When Ga5Al2PAs6 (R3m) is calculated with HSE06, the computed minimum direct band gap is 1.798 eV.
We ran r²SCAN on hexagonal TaZr3C2N2 (P-6m2) and found that its 300 K lattice-scattering resistivity in the basal plane is 55.58 μΩ cm, its phonon-limited resistivity along the c axis at 300 K is 48.15 μΩ cm, its electron-phonon coupling strength λ is 0.866 and its electron mean free path λ (300 K) is 3.999 nm.
When orthorhombic Y4Se3SCl4 (Fmm2) is calculated with vdW-DF, the average volume per atom is 30.1 Å³ per atom.
We ran PBEsol on orthorhombic tungsten(VI) oxide (Pbcn) (remark: doubtful: two programs disagree under PBEsol) and found that its computed band gap is 1.40 eV. Measurements on WO3 (monoclinic) find a band gap of 2.6 eV (approximate value).